First-principles data

[PBEsol, quasi-harmonic to first order] GeIn4La3 in I4/mcm: PBEsol mean coefficient of linear thermal expansion (CLTE) between 300 and 1000 K = 13.8 10⁻⁶/K, orientationally averaged linear TEC α at T = 300 K (GGA-PBEsol) = 13.4 10⁻⁶/K, average Grüneisen parameter at 300 K (PBEsol) = 1.58, α_V B_T (300 K, PBEsol) = 2.38 MPa/K
[the Wannier-Mott model (on r2SCAN's masses and permittivity)] cotunnite-type barium bromide chloride: Wannier exciton Bohr radius a_X = 4.5 Å, Wannier-Mott exciton binding energy = 0.478 eV
[PBEsol] Ba4AuHgSb2 in P4/mmm: logarithmic average phonon frequency ω_log = 5.9 meV, λ_L (clean limit) = 97 nm, superconducting coherence length in the clean limit = 111 nm, spread of SC gap Δ(k) over the FS = 36 %, twice the first moment of the Eliashberg function α²F(ω) = 40 meV²
[r2SCAN] Mg6Si4Sr in R-3c: solar absorption efficiency of a flat surface = 41 %, plasmonic figure of merit −ε′/ε″ at 350 nm = 0.65, reflectance (350 nm) = 64 %, daylight transmittance at a film thickness of 10 nm = 20 %, reflectance difference between polarizations at 350 nm = 6 points, ratio of the second-largest to the largest principal plasma energy = 1